Computed values

Q: What does ωB97M(2) with measured sublimation enthalpies and rev-vdW-DF2's formation energy of the solid give for the reaction Ru(C6H6)(chd)(g) + Al(CH3)3(g) → RuAl(s) + chd(g) + 25/21 C6H6(g) + 3/14 H2(g) + 13/7 CH4(g) (chd: 1,3-cyclohexadiene) (remark: the same calculation in ωB97M-V missed its lab check)?
A: The reaction enthalpy at 298 K is -2.10 eV.

Task: estimate the HSE06 hybrid DFT result for a Ni_i center in wurtzite gallium mononitride (charge +2, spin 1, about C3v symmetry, nucleus: Ni with 6 N at 2.08 to 2.33 Å and 6 Ga at 2.29 to 2.63 Å, part of the defect and with the most spin) (remark: transition-metal guests' couplings missed their lab check; the orbital term is left out, and may be large).
Answer: axial ⁶¹Ni hyperfine coupling b (A∥ = a + 2b) 3.72 MHz

Q: What does r2SCAN meta-GGA give for an O atom (bonded to 1 In and 3 Zn at 1.94 to 2.25 Å) in amorphous indium gallium zinc oxide with an atomic ratio of In:Ga:Zn = 1:1:2 (quenched, defect-free, sample ID 3) (remark: such values missed their lab check; a learned potential made the glass)?
A: The quadrupole coupling C_Q of ¹⁷O is -1.48 MHz and the field-gradient asymmetry η is 0.32.

Task: estimate the r2SCAN with semicore states result for an O atom (bonded to 3 Ga at 1.87 to 2.04 Å) in amorphous indium gallium zinc oxide with an atomic ratio of In:Ga:Zn = 1:3:2 (quenched, defect-free, sample ID 2) (remark: such values missed their lab check; a learned potential made the glass).
Answer: quadrupole coupling C_Q of ¹⁷O 4.53 MHz

Q: What does ωB97M-V/C-PCM//B3LYP-D4 give for the aqueous cleavage of the Si-N bond of Si(OH)3-NH2 (a cluster model of silicon nitride) by water (4 further explicit waters, in pure water, associative path) (remark: this method missed its lab check)?
A: The Gibbs energy of the reactant complex relative to the separated reactants (25 °C) is 11.9 kJ/mol, the Gibbs energy of the first transition state relative to the separated reactants (Si-O forms and H transfer, 25 °C) is 57.6 kJ/mol, the Gibbs energy of the first intermediate relative to the separated reactants (adduct, 25 °C) is 57.6 kJ/mol, the Gibbs energy of the second intermediate relative to the separated reactants (adduct, 25 °C) is -2.2 kJ/mol, the Gibbs energy of the third transition state relative to the separated reactants (Si-N breaks, 25 °C) is 6.4 kJ/mol and the Gibbs energy of the product complex relative to the separated reactants (25 °C) is -19.2 kJ/mol.

Task: estimate the transition-state theory on r2SCAN+rVV10 result for the etch step (*O)2SiF2 + COF2(g) → (*O)SiF3 + *OCOF (COF2 breaking the Si-O back bond; once the site has reacted with 1 HF) on (101) surface of α-cristobalite SiO2 with a single-silanol density of 4.9 nm⁻² (supercell cross-section 1.63 nm²) (remark: this method missed its lab check on barriers).
Answer: log10 of the rate of crossing the barrier in s⁻¹ (from the gas at 1 Torr, per free site, 25 °C) -25.3, log10 of the rate of crossing the barrier in s⁻¹ (from the gas at 1 Torr, per free site, 250 °C) -14.3, log10 of the rate of crossing the barrier in s⁻¹ (from the gas at 1 Torr, per free site, 600 °C) -8.3, log10 of the rate constant of crossing the barrier in s⁻¹ (from the adsorbed state, 25 °C) -21.1, log10 of the rate constant of crossing the barrier in s⁻¹ (from the adsorbed state, 250 °C) -7.2 and log10 of the rate constant of crossing the barrier in s⁻¹ (from the adsorbed state, 600 °C) 0.2

Q: What does RPBE//r2SCAN+rVV10 give for the etch step (*Ge)2(*GeH)GeF + HF(g) + NH3(g) → (*Ge)(*GeH)GeF2 + *GeH + NH3(g) (HF breaking the Ge-Ge back bond, with NH3 as the proton's relay) on (2×1)-reconstructed Ge(100) surface with each dimer atom capped by a single H (supercell cross-section 1.28 nm²) (remark: r2SCAN+rVV10 missed its lab check on barriers; a higher saddle may lie on the way; the saddle covers only a later part of the step)?
A: The activation barrier (from the adsorbed state) is 1.51 eV and the transition-state energy (relative to the separated reactants) is 1.14 eV.

Q: What does PBEsol on HSE06 geometries give for N_O-V_O in hafnium zirconate (HfZrO4) (Pc) (polar orthorhombic phase, Hf and Zr in alternate (001) planes, charge 0, spin 1/2, on the O site with 1 Hf and 2 Zr at a mean 2.11 Å and the O site with 2 Hf and 2 Zr at a mean 2.19 Å, about C1 symmetry, nucleus: N with 2 Zr at 2.07 to 2.23 Å and 2 Hf at 2.13 to 2.15 Å, part of the defect, 4.47 Å from the atom with the most spin)?
A: The isotropic ¹⁴N hyperfine coupling a is 2.42 MHz, the axial ¹⁴N hyperfine coupling b (A∥ = a + 2b) is 1.65 MHz and the net spin on the atom (in its Voronoi cell) is 0.058 electrons.

Task: estimate the harmonic transition-state theory on RPBE//rev-vdW-DF2 result for the reaction Ir(EtCp)(cod)* → Ir(cyclo[C(CHCH3)CHCHCHCH])(cod)* + H* on Ir(111) precovered with 5.6 NH per nm² (1.61 nm² cell, cod: 1,5-cyclooctadiene) (remark: the layer has a lower arrangement that the search missed; the layer rearranges into a lower form than its reference; the search may have missed a lower arrangement of the layer; may be too fast, as any rise to the separated fragments isn't counted; the reactant is unbound in this method, so this means little).
Answer: log10 of the forward rate constant in s⁻¹ (200 °C) -1.9, log10 of the forward rate constant in s⁻¹ (300 °C) 0.7 and log10 of the forward rate constant in s⁻¹ (400 °C) 2.6

Q: What does r2SCAN+rVV10 give for HBr adsorbed on Si(100)-(2×1) with one NH2 and one H per dimer, all NH2 on the same side of the row (molecularly adsorbed at 0.85 per nm²) (remark: at best metastable, as a reacted form is lower in r2SCAN+rVV10)?
A: The net Bader charge on the adsorbate is -0.03 e and the vacuum level shift on adsorption is 0.12 eV.

Q: What does HSE06 on r2SCAN+rVV10 geometries give for a 5-layer stack of MoS2 in AbA BcB CbC BaB AcA stacking (sites labeled bottom to top, uppercase for anions and lowercase for cations) (remark: not checked against measurements)?
A: The conduction band minimum relative to the vacuum above (at K) is -4.368 eV, the share of the conduction band minimum on layer 1 from the bottom is 100 %, the share of the conduction band minimum on layer 2 from the bottom is 0.00 %, the share of the conduction band minimum on layer 3 from the bottom is 0.00 %, the share of the conduction band minimum on layer 4 from the bottom is 0.00 % and the share of the conduction band minimum on layer 5 from the bottom is 0.00 %.

Q: What does ωB97X-D3(BJ) give for the gas-phase insertion pathway from MoCl5 + SiF2 to Mo(SiClF2)Cl4?
A: The Mo-Cl distance (reacting bond in the first reactant) is 2.28 Å, the Mo-Cl Mayer bond order (reacting bond in the first reactant) is 1.13 and the Hirshfeld charge on the Mo in the first reactant is 0.65 e.

Q: What does r2SCAN+rVV10 give for a single F adatom on Cu(100)?
A: The distance to the nearest Cu atom (at the easiest hop's saddle) is 2.00 Å, the height above the clean surface's outermost atom (at the easiest hop's saddle) is 1.39 Å, the Bader charge (at the easiest hop's saddle) is -0.73 e and the magnitude of its Hirshfeld spin moment (at the easiest hop's saddle) is 0.00 μB.

Task: estimate the rev-vdW-DF2 result for the band of the rock of NH2 bonded to Al (the higher in wavenumber of 2 such; one mode per cell) at the reacting site after the step N-H* + Hf(NMe2)4 → N-Hf(NMe2)3* + HNMe2 on AlN(10-10), with one NH2 on each top Al and one H on each top N (0.9 nm² cell) (remark: not checked against measurements; the product may have lower forms; less sure, as it couples to atoms that were held).
Answer: infrared intensity (per cell, field normal to the surface) 2.2 km/mol

Q: What does r2SCAN with semicore states give for a Ga atom (bonded to 4 O at 1.80 to 1.93 Å) in a-In-Ga-O (cation ratio In:Ga = 1:2) (quenched, defect-free, sample ID 2) (remark: such values missed their lab check; a learned potential made the glass)?
A: The quadrupole coupling C_Q of ⁷¹Ga is 25.4 MHz.

Task: estimate the r2SCAN meta-GGA result for F on O's site in amorphous Ga2O3 (at an O site originally bonded to Ga at 1.79 Å, Ga at 1.86 Å, Ga at 1.98 Å, Fermi level at the conduction band minimum, against ½F2 and ½O2) (remark: a learned potential made the glass; not checked against measurements; one site in one model).
Answer: formation energy (charge +1) 0.05 eV

Task: estimate the DD-r2SCAN result for a vacancy of O next to a vacancy of O in HfO2 (Pca21) (in its lowest form at each charge) (remark: the pair may not be bound; not checked against measurements).
Answer: lowest principal value of the elastic dipole (positive if it expands the crystal) (charge +4, Fermi level at the valence band top) -6.3 eV, middle principal value of the elastic dipole (positive if it expands the crystal) (charge +4, Fermi level at the valence band top) -1.1 eV and highest principal value of the elastic dipole (positive if it expands the crystal) (charge +4, Fermi level at the valence band top) 6.9 eV

Task: estimate the RPBE//rev-vdW-DF2 result for Ni(CH2CHCH2) adsorbed on Ni/Si-terminated NiSi(010) (axes b < a < c) (remark: the same calculation in rev-vdW-DF2 missed its lab check).
Answer: formation energy (against Ni(s), CH4(g) and H2(g)) 2.19 eV

Task: estimate the HSE06 hybrid DFT result for LuRh (Pm-3m) (after r2SCAN structural relaxation).
Answer: product ρλ of resistivity and mean free path (constant mean free path) 16.3 ×10⁻¹⁶ Ω m²

Q: What does r2SCAN meta-GGA give for polar orthorhombic (Pca21) Hf0.5Zr0.5O2 with Te on 3.12% of the cation sites (stress-free, one quasi-random Zr16Hf15TeO64 cell, uniform polarization reversal with oxygen crossing the cation planes, through Pbcm) (remark: not checked against measurements)?
A: The switching barrier is 165.3 meV per formula unit, the energy of the reversed state relative to the start, with the dopants left in place is 0.5 meV per formula unit and the spontaneous polarization (half the charge switched along c) is 70.1 μC/cm².

Q: What does HSE06 on r2SCAN+rVV10 geometries give for Sc-for-Al substitution at the (10-10) 180° domain wall of wurtzite-structure AlN (zigzag inversion domain boundary IDB*, +2% biaxial strain in the basal plane, charge state 0, one defect per 93 Å² of wall area, wall kept planar as it moves) (remark: not checked against measurements)?
A: The barrier for the wall to step through the defect (easier direction) is 2.401 eV, the barrier for the wall to step through the defect (harder direction) is 2.558 eV, the highest overall climb for the wall to pass the defect (easier direction) is 2.624 eV, the highest overall climb for the wall to pass the defect (harder direction) is 2.636 eV and the barrier for the same area of wall without the defect is 2.491 eV.

Q: What does RPBE on r2SCAN+rVV10 geometries give for one Na atom on free-standing monolayer 1H-MoSe2 with two Se vacancies, one in each face and as close as they can be (remark: not checked against measurements)?
A: The barrier to pass through the sheet from where it lands is 4.47 eV.

Task: estimate the rev-vdW-DF2 result for adsorbed CH3CH2CHC on the Ru/Si-terminated (110) surface of CsCl-type RuSi.
Answer: shortest bond from adsorbate C to surface Si 1.84 Å, shortest bond from adsorbate C to surface Ru 2.08 Å and longest C-C bond length within the adsorbate 1.53 Å

Q: What does HSE06 on r2SCAN geometries give for an O atom (bonded to 2 In and 1 Ga; 3.82 Å from the defect) at interstitial H (charge -1; as a hydroxyl; nearest metals In at 2.5 Å, In at 2.7 Å, In at 2.7 Å, In at 2.7 Å and In at 2.8 Å) in a-In-Ga-O (cation ratio In:Ga = 3:1) (remark: such values missed their lab check; a learned potential made the glass; it may ionize in a larger cell; metals trap two of the electrons, and in HSE06 such forms are almost never as stable as charge +1)?
A: The quadrupole coupling C_Q of ¹⁷O is 5.65 MHz.